DFT results

r²SCAN on r²SCAN+rVV10 geometries gives a surface Ga atom (bonded to 3 N, and to O of the adsorbate; 0.1 Å above the adsorbate-free surface's top heavy atom) beside reacted iPrOH (split into C3H7O (on Ga) and H (on N)) on pristine GaN(10-10) (areal coverage of 1.01 per square nanometer) (remark: other products may be lower) a ground-state partial charge on Ga from Bader analysis of 1.72 e and a Ga Bader charge (core-hole state, incl. hole charge) of 2.05 e.